Computed values

compound  space group  case  functional  remark  result
2H-aluminium nitride  -  S_N–V_N, charge -1, spin 1/2, about C1 symmetry, nucleus: Al with 2 N at 1.97 to 2.00 Å, 1 S at 2.33 Å and 1 Al at 2.45 Å, 2.81 Å from the atom with the most spin  PBEsol on HSE06 geometries  -  quadrupole coupling eQVzz/h of ²⁷Al -8.04 MHz; net spin on the atom (in its Voronoi cell) 0.175 electrons
the reaction TaCp(CO)2* → Ta(CO)2* + (Cp)* on N-terminated ε-TaN(10-11)  -  -  harmonic transition-state theory on optB88-vdW//rev-vdW-DF2  the same calculation in rev-vdW-DF2 missed its lab check on barriers; a pose with a barely broken bond is lower; a much lower path may exist  log10 of the forward rate constant in s⁻¹ (200 °C) 2.6; log10 of the forward rate constant in s⁻¹ (300 °C) 4.5; log10 of the forward rate constant in s⁻¹ (400 °C) 5.8
amorphous In-Ga-Zn oxide (In:Ga:Zn = 2:1:3)  -  O atom (bonded to 1 In, 1 Ga and 1 Zn; to 2 In, 1 Ga and 1 Zn without the defect; 2.39 Å from the defect) at an O vacancy holding two H (charge 0; as two H on metals; the missing O was bonded to 4 In; nearest metals In at 2.2 Å, In at 2.3 Å, In at 2.4 Å, In at 2.8 Å and Zn at 3.0 Å)  r2SCAN meta-GGA  such values missed their lab check; a learned potential made the glass  quadrupole coupling C_Q of ¹⁷O 5.13 MHz; field-gradient asymmetry η 0.31
free-standing rock-salt (Fm-3m) ZnO(100) slab with 8 cation layers  -  2×2 supercell, 4 H₂O adsorbed on each surface per 36 Å² cell  PBEsol on r2SCAN+rVV10 geometries  not checked against measurements; sensitive to the arrangement of H  magnitude of the difference between its faces' vacuum levels 0.01 eV
amorphous-phase Al₃O₃N  -  reaction Al-N + H2 → Al-H + H-N of one molecule with one Al-N bond, for cleavage of one typical Al–N bond of length 1.89 Å, Al center bound to 1 O and 3 N, departing N bound to 4 Al, angles at N of 82°, 88° and 114° to the bond  transition-state theory on r2SCAN+rVV10  not checked against measurements; a learned potential made the glass; other bonds change too; the search is unsure in glasses with a metal; rough, as the saddle's unstable mode wasn't resolved; the attacked bond doesn't fully break; no tunnelling or back reaction  log10 of the rate constant in s⁻¹ (once the molecule is beside the bond, 400 °C) 7.6; log10 of the rate per bond in s⁻¹ (in equilibrium with the gas at 1 bar, 400 °C) -15.9; log10 of the rate constant in s⁻¹ (once the molecule is beside the bond, 900 °C) 9.9; log10 of the rate per bond in s⁻¹ (in equilibrium with the gas at 1 bar, 900 °C) -6.4
Pd₂Al₃  P3̄m1  free-standing (101̄0) slab, 0.8 nm thick,, 7 atomic layers, Al-terminated on both sides, T = 300 K, transport along [0001]  RPBE on rescaled r2SCAN geometries  not checked against measurements  ballistic conductance per width 3.33 G₀/nm; ballistic conductance per cross-sectional area 0.317 ×10¹⁵ S/m²; ratio to the bulk's ballistic conductance per area 0.695; ratio to the bulk's conductivity (at the same constant relaxation time) 0.557
hafnium zirconate  Pc  point defect W_Hf, polar orthorhombic phase, Hf and Zr in alternate (001) planes, charge -1, spin 3/2, about C1 symmetry, nucleus: O with 1 Hf at 2.03 Å and 2 Zr at 2.03 to 2.14 Å, 2.8 Å from the atom with the most spin  PBEsol on HSE06 geometries  the sign means little, as η is near 1  quadrupole coupling eQVzz/h of ¹⁷O 0.85 MHz
rock-salt magnesium monoxide  -  point defect Ni_Mg, charge +2, atom: O with 1 Ni at 1.93 Å and 5 Mg at 2.12 to 2.35 Å, 1.9 Å from the defect  r2SCAN meta-GGA  -  Bader charge of O (ground state) -1.39 e; change in the Bader charge of O (from the perfect crystal) 0.28 e
atomic oxygen adsorbed as a layer on Al/Ru-terminated RuAl(110)  -  lateral cell area: 1.01 nm²  rev-vdW-DF2  not checked against measurements; the surface itself rearranges; lies above a mixture of thinner and denser layers in rev-vdW-DF2; may be far too high, as forms that rebuild the surface were set aside  mean formation energy per adsorbate (13.8 per nm², against O2(g)) -2.97 eV
HCl-assisted oxidation by H₂O₂ in water of the Si-Ge bond in a SiH₂(OH)-GeH₃ cluster representing SiGe  -  3 extra explicit H2O, preassociated etchant at 1 mol/L, multistep oxidation  B3LYP-D4/C-PCM  this method missed its lab check; ωB97M-V's barriers for Ge and SiGe are far above those from measured etch rates  Gibbs energy rise at 25 °C (between the two points that set ωB97M-V's barrier) 71.5 kJ/mol
C  Fd-3m  Ge on C's site next to N on C's site, charge 0, spin 1/2, about Cs symmetry, nucleus: C with 4 C at 1.54 to 1.55 Å, 2.52 Å from the atom with the most spin, mean of 2 alike  HSE06 hybrid DFT  -  principal ¹³C hyperfine value (smallest in size) 10.6 MHz; principal ¹³C hyperfine value (middle in size) 11.1 MHz; principal ¹³C hyperfine value (largest in size) 14.5 MHz; core-polarization part of the isotropic ¹³C hyperfine coupling -0.75 MHz
a Si dangling bond (backed by three N) near the interface of Si3N4 on GaN(1-100)  -  4.5 Å into the amorphous Si3N4 from interface 1  r2SCAN meta-GGA  one site in one model; shallow levels aren't counted  stable charge across the gap of GaN 1 e